DFT results

Formula; System; Theory; Remark; Mean bond length of OH bound to 4 cations (inside the film) [Å]; Mean Bader charge of OH bound to 4 cations (inside the film) [e]
free-standing (0001) film of 4 cation layers cut from hexagonal (P-3m1) La2O3; hkl for a 3.9 × 3.9 × 6.1 Å cell, 2×2 in-plane cell, +3 H2O per face per 53 Å²; r²SCAN+rVV10; "not checked against measurements; the film left that phase as it relaxed, and what it became depends on the search; the phase may yet survive in DFT"; 2.71; -0.78